Computed values

According to LAK on r2SCAN geometries, an O atom (bonded to 2 Ga and 1 Zn; 2.78 Å from the defect) at an O vacancy holding two H (charge 0; as two H on metals; the missing O was bonded to 2 Ga and 1 Zn; nearest metals Ga at 2.0 Å, Zn at 2.0 Å, Ga at 2.3 Å, Ga at 3.2 Å and Ga at 3.2 Å) in amorphous GaZnO_x (Ga/Zn = 2/1) (remark: such values missed their lab check; a learned potential made the glass) has a quadrupole coupling C_Q of ¹⁷O of 4.36 MHz.
According to r2SCAN, an O atom (bonded to 2 In and 2 Ga; 2.11 Å from the defect) at an O vacancy (charge +2; the missing O was bonded to 3 In and 1 Ga; nearest metals In at 2.0 Å, In at 2.1 Å, Ga at 2.3 Å, In at 2.5 Å and Ga at 3.3 Å) in amorphous InGaO_x (In/Ga = 1/1) (remark: such values missed their lab check; a learned potential made the glass) has a quadrupole coupling C_Q of ¹⁷O of -1.84 MHz and a field-gradient asymmetry η of 0.74.
According to r2SCAN, an O atom (bonded to 5 Zn; 2.87 Å from the defect) at an O vacancy (charge +2; the missing O was bonded to 2 In and 2 Zn; nearest metals In at 2.2 Å, Zn at 2.2 Å, In at 2.4 Å, Zn at 2.5 Å and Zn at 3.2 Å) in amorphous In-Zn oxide (In:Zn = 1:5) (remark: such values missed their lab check; a learned potential made the glass; the structure isn't a minimum in HSE06; the sign means little, as η is near 1) has a quadrupole coupling C_Q of ¹⁷O of -1.94 MHz and a field-gradient asymmetry η of 0.93.
At the LAK on r2SCAN geometries level, an O atom (bonded to 1 In and 2 Ga; 3.83 Å from the defect) (the higher in coupling of 2 such) at an O vacancy holding one H (charge +1; as H on metal; the missing O was bonded to 1 In, 1 Ga and 1 Zn; nearest metals Ga at 1.8 Å, In at 2.1 Å, Zn at 2.3 Å, Ga at 3.1 Å and In at 3.7 Å) in amorphous InGaZnO_x (In/Ga/Zn molar ratio 3/2/1) (remark: such values missed their lab check; a learned potential made the glass) shows a quadrupole coupling C_Q of ¹⁷O of 5.35 MHz.
At the LAK on r2SCAN geometries level, an O atom (bonded to 2 In and 1 Ga; 3.59 Å from the defect) at an O vacancy (charge 0; the missing O was bonded to 4 In; nearest metals In at 1.8 Å, In at 2.1 Å, In at 2.3 Å, In at 2.7 Å and Ga at 3.7 Å) in amorphous In-Ga oxide (In:Ga = 2:1) (remark: such values missed their lab check; a learned potential made the glass) shows a quadrupole coupling C_Q of ¹⁷O of 4.93 MHz.
According to LAK on r2SCAN geometries, an O atom (bonded to 1 Ga and 2 Zn; 2.52 Å from the defect) at an O vacancy holding two H (charge +2; as one H on metal and a hydroxyl; the missing O was bonded to 2 Ga and 1 Zn; nearest metals Zn at 1.7 Å, Ga at 1.8 Å, Ga at 3.0 Å, Ga at 3.1 Å and Ga at 3.6 Å) in amorphous GaZnO_x (Ga/Zn = 1/1) (remark: such values missed their lab check; a learned potential made the glass; includes a lasting rearrangement of the glass) has a quadrupole coupling C_Q of ¹⁷O of 3.69 MHz.
At the HSE06 on r2SCAN geometries level, an O atom (bonded to 3 In and 1 Ga; to 3 In, 1 Ga and 1 Zn without the defect; 3.21 Å from the defect) at interstitial H (charge -1; as a hydroxyl; nearest metals In at 2.4 Å, Ga at 2.5 Å, In at 2.8 Å, In at 2.8 Å and In at 3.2 Å) in amorphous In-Ga-Zn oxide (In:Ga:Zn = 2:1:1) (remark: such values missed their lab check; a learned potential made the glass; it may ionize in a larger cell; metals trap two of the electrons, and in HSE06 such forms are almost never as stable as charge +1; includes a lasting rearrangement of the glass) shows a quadrupole coupling C_Q of ¹⁷O of 2.53 MHz.
According to LAK on r2SCAN geometries, an O atom (bonded to 2 In and 2 Ga at 1.89 to 2.34 Å) in amorphous In-Ga oxide (In:Ga = 1:2) (defect-free, quenched sample 8) (remark: such values missed their lab check; a learned potential made the glass) has a quadrupole coupling C_Q of ¹⁷O of -2.92 MHz.
At the LAK on r2SCAN geometries level, an O atom (neighbours Ga at 1.90 Å (which has 4 O), Ga at 1.98 Å (4 O), Ga at 2.01 Å (4 O); 1.87 Å from the defect) at an O vacancy (charge +2; the missing O was bonded to 3 Ga; nearest metals Ga at 1.8 Å, Ga at 1.9 Å, Ga at 3.3 Å, Ga at 3.5 Å and Ga at 3.6 Å) in amorphous InGaO_x (In/Ga = 1/5) (remark: such values missed their lab check; a learned potential made the glass; includes a lasting rearrangement of the glass) shows a quadrupole coupling C_Q of ¹⁷O of 7.16 MHz and a field-gradient asymmetry η of 0.36.
At the r2SCAN level, an O atom (bonded to 1 In, 2 Ga and 1 Zn; 3.06 Å from the defect) at interstitial H (charge -1; as H on metal; nearest metals Zn at 1.7 Å, Zn at 1.7 Å, Ga at 2.6 Å, Ga at 3.1 Å and In at 3.3 Å) in amorphous InGaZnO_x (In/Ga/Zn molar ratio 1/4/1) (remark: such values missed their lab check; a learned potential made the glass; usually not the lowest form at this charge) shows a quadrupole coupling C_Q of ¹⁷O of 2.53 MHz and a field-gradient asymmetry η of 0.05.
At the r2SCAN with semicore states level, an O atom (bonded to 3 Ga and 1 Zn at 1.87 to 2.12 Å) in amorphous GaZnO_x (Ga/Zn = 5/1) (defect-free, melt-quenched sample 4) (remark: such values missed their lab check; a learned potential made the glass) shows a quadrupole coupling C_Q of ¹⁷O of -2.36 MHz.
According to HSE06 on r2SCAN geometries, an O atom (bonded to 3 In and 1 Ga; to 2 In and 1 Ga without the defect; 2.48 Å from the defect) at an O vacancy holding one H (charge -1; as H on metal; the missing O was bonded to 1 In, 2 Ga and 1 Zn; nearest metals Ga at 1.6 Å, Ga at 1.8 Å, Zn at 2.5 Å, In at 2.8 Å and Ga at 3.3 Å) in amorphous InGaZnO_x (In/Ga/Zn molar ratio 2/3/1) (remark: such values missed their lab check; a learned potential made the glass; metals trap two of the electrons, and in HSE06 such forms are almost never as stable as charge +1) has a quadrupole coupling C_Q of ¹⁷O of 3.45 MHz.
At the LAK on r2SCAN geometries level, an O atom (bonded to 5 Zn; to 4 Zn without the defect; 3.59 Å from the defect) at an O vacancy holding two H (charge +2; as one H on metal and a hydroxyl; the missing O was bonded to 1 Ga and 3 Zn; nearest metals Ga at 1.7 Å, Zn at 2.1 Å, Zn at 2.3 Å, Zn at 2.9 Å and Ga at 3.4 Å) in amorphous Ga-Zn oxide (Ga:Zn = 1:2) (remark: such values missed their lab check; a learned potential made the glass) shows a quadrupole coupling C_Q of ¹⁷O of 2.01 MHz.
At the r2SCAN with semicore states level, an O atom (bonded to 4 In at 2.08 to 2.25 Å) in amorphous InZnO_x (In/Zn = 5/1) (defect-free, melt-quenched sample 4) (remark: such values missed their lab check; a learned potential made the glass) shows a quadrupole coupling C_Q of ¹⁷O of 2.28 MHz.
According to r2SCAN, an O atom (bonded to 1 In and 2 Zn; 2.95 Å from the defect) at an O vacancy with one H 2.7 Å away (charge -1; as H on metal; the missing O was bonded to 2 In and 1 Ga; the metals nearest to the vacant site are In at 1.5 Å, Ga at 1.7 Å, In at 2.9 Å, Zn at 3.2 Å and In at 3.3 Å) in amorphous InGaZnO_x (In/Ga/Zn molar ratio 3/1/1) (remark: such values missed their lab check; a learned potential made the glass; metals trap two of the electrons, and in HSE06 such forms are almost never as stable as charge +1; includes a lasting rearrangement of the glass) has a quadrupole coupling C_Q of ¹⁷O of 5.52 MHz and a field-gradient asymmetry η of 0.41.
At the r2SCAN level, an O atom (bonded to 2 In, 1 Ga and 1 Zn; 3.84 Å from the defect) at interstitial H (charge -1; as H on metal; nearest metals Zn at 1.9 Å, In at 1.9 Å, Zn at 2.1 Å, Zn at 2.2 Å and In at 3.4 Å) in amorphous In-Ga-Zn oxide (In:Ga:Zn = 2:1:3) (remark: such values missed their lab check; a learned potential made the glass; usually not the lowest form at this charge; includes a lasting rearrangement of the glass) shows a quadrupole coupling C_Q of ¹⁷O of 1.84 MHz and a field-gradient asymmetry η of 0.89.
According to LAK on r2SCAN geometries, an O atom (bonded to 1 In and 2 Zn; to 2 In and 2 Zn without the defect; 3.93 Å from the defect) at an O vacancy holding one H (charge -1; as H on metal; the missing O was bonded to 4 In; nearest metals In at 2.0 Å, In at 2.2 Å, In at 2.3 Å, In at 2.6 Å and Zn at 3.5 Å) in amorphous In-Zn oxide (In:Zn = 2:1) (remark: such values missed their lab check; a learned potential made the glass; it may ionize in a larger cell; metals trap two of the electrons, and in HSE06 such forms are almost never as stable as charge +1; the sign means little, as η is near 1) has a quadrupole coupling C_Q of ¹⁷O of 3.24 MHz.
According to HSE06 on r2SCAN geometries, an O atom (neighbours Ga at 1.75 Å (which has 4 O), Zn at 1.90 Å (4 O), In at 2.16 Å (4 O); 3.3 Å from the defect) at an O vacancy with one H 2.5 Å away (charge -1; as H on metal; the missing O was bonded to 2 In and 2 Zn; the metals nearest to the vacant site are In at 1.7 Å, Zn at 1.8 Å, In at 2.1 Å, Zn at 2.3 Å and Ga at 3.4 Å) in amorphous InGaZnO4 of low density (5.24 g/cm³) (remark: such values missed their lab check; a learned potential made the glass; it may ionize in a larger cell; metals trap two of the electrons, and in HSE06 such forms are almost never as stable as charge +1) has a quadrupole coupling C_Q of ¹⁷O of 4.84 MHz and a field-gradient asymmetry η of 0.62.
According to LAK on r2SCAN geometries, an O atom (bonded to 1 In and 3 Zn at 1.91 to 2.35 Å) in amorphous InZnO_x (In/Zn = 1/2) (defect-free, melt-quenched sample 4) (remark: such values missed their lab check; a learned potential made the glass) has a quadrupole coupling C_Q of ¹⁷O of 4.60 MHz.
According to LAK on r2SCAN geometries, an O atom (bonded to 2 In and 1 Ga at 1.87 to 2.17 Å) in amorphous InGaZnO_x (In/Ga/Zn molar ratio 1/2/1) (defect-free, melt-quenched sample 7) (remark: such values missed their lab check; a learned potential made the glass) has a quadrupole coupling C_Q of ¹⁷O of 5.68 MHz.
At the LAK on r2SCAN geometries level, an O atom (bonded to 1 In and 3 Zn; 3.28 Å from the defect) (the lower in coupling of 2 such) at an O vacancy with one H 3.7 Å away (charge -1; as H on metal; the missing O was bonded to 4 Zn; the metals nearest to the vacant site are Zn at 1.3 Å, Zn at 1.7 Å, Zn at 1.7 Å, Zn at 2.8 Å and In at 3.3 Å) in amorphous In-Zn oxide (In:Zn = 1:3) (remark: such values missed their lab check; a learned potential made the glass; it may ionize in a larger cell; metals trap two of the electrons, and in HSE06 such forms are almost never as stable as charge +1; includes a lasting rearrangement of the glass) shows a quadrupole coupling C_Q of ¹⁷O of -2.69 MHz.
According to r2SCAN, an O atom (bonded to 1 In, 1 Ga and 2 Zn; 3.69 Å from the defect) at interstitial H (charge -1; as H on metal; nearest metals Zn at 1.8 Å, In at 1.8 Å, Zn at 3.2 Å, Ga at 3.4 Å and Ga at 3.7 Å) in amorphous InGaZnO_x (In/Ga/Zn molar ratio 4/1/1) (remark: such values missed their lab check; a learned potential made the glass; usually not the lowest form at this charge; includes a lasting rearrangement of the glass; the sign means little, as η is near 1) has a quadrupole coupling C_Q of ¹⁷O of -2.86 MHz and a field-gradient asymmetry η of 0.97.
According to r2SCAN, an O atom (bonded to 4 In; 3.54 Å from the defect) at an O vacancy holding one H (charge +1; as H on metal; the missing O was bonded to 4 In; nearest metals In at 2.0 Å, In at 2.3 Å, In at 2.4 Å, In at 2.8 Å and In at 4.0 Å) in In₂O₃ in the amorphous phase (remark: such values missed their lab check; a learned potential made the glass) has a quadrupole coupling C_Q of ¹⁷O of 2.19 MHz and a field-gradient asymmetry η of 0.42.
At the HSE06 on r2SCAN geometries level, an O atom (bonded to 2 In and 2 Zn; 3.24 Å from the defect) at an O vacancy (charge +2; the missing O was bonded to 3 In; nearest metals In at 2.1 Å, In at 2.3 Å, In at 2.4 Å, In at 3.0 Å and In at 3.2 Å) in amorphous InGaZnO_x (In/Ga/Zn molar ratio 5/1/6) (remark: such values missed their lab check; a learned potential made the glass) shows a quadrupole coupling C_Q of ¹⁷O of -2.27 MHz.
According to r2SCAN, an O atom (bonded to 3 Ga; 2.89 Å from the defect) at an O vacancy (charge +2; the missing O was bonded to 3 Ga; nearest metals Ga at 1.8 Å, Ga at 2.5 Å, Ga at 2.5 Å, Ga at 2.5 Å and Ga at 3.1 Å) in Ga₂O₃ in the amorphous phase (remark: such values missed their lab check; a learned potential made the glass; includes a lasting rearrangement of the glass) has a quadrupole coupling C_Q of ¹⁷O of 7.11 MHz and a field-gradient asymmetry η of 0.19.
According to LAK on r2SCAN geometries, an O atom (bonded to 4 In; 3.64 Å from the defect) at interstitial H (charge +1; as a hydroxyl; nearest metals In at 2.8 Å, Zn at 2.8 Å, In at 2.9 Å, Ga at 3.4 Å and In at 3.7 Å) in amorphous InGaZnO_x (In/Ga/Zn molar ratio 10/1/1) (remark: such values missed their lab check; a learned potential made the glass; includes a lasting rearrangement of the glass) has a quadrupole coupling C_Q of ¹⁷O of -1.43 MHz.
According to HSE06 on r2SCAN geometries, an O atom (bonded to 2 In and 1 Ga; to 3 In and 1 Ga without the defect; 3.94 Å from the defect) at interstitial H (charge -1; as H on metal; nearest metals In at 1.7 Å, In at 2.1 Å, In at 2.9 Å, Ga at 3.0 Å and In at 3.6 Å) in amorphous InGaO_x (In/Ga = 3/1) (remark: such values missed their lab check; a learned potential made the glass; usually not the lowest form at this charge; includes a lasting rearrangement of the glass) has a quadrupole coupling C_Q of ¹⁷O of 5.94 MHz.
According to r2SCAN, an O atom (bonded to 3 In and 2 Zn; 3.30 Å from the defect) at an O vacancy holding two H (charge +2; as one H on metal and a hydroxyl; the missing O was bonded to 3 In; nearest metals In at 1.9 Å, In at 2.3 Å, In at 2.7 Å, Zn at 3.3 Å and Zn at 3.4 Å) in amorphous InZnO_x (In/Zn = 1/1) (remark: such values missed their lab check; a learned potential made the glass; includes a lasting rearrangement of the glass; the sign means little, as η is near 1) has a quadrupole coupling C_Q of ¹⁷O of -0.80 MHz and a field-gradient asymmetry η of 0.98.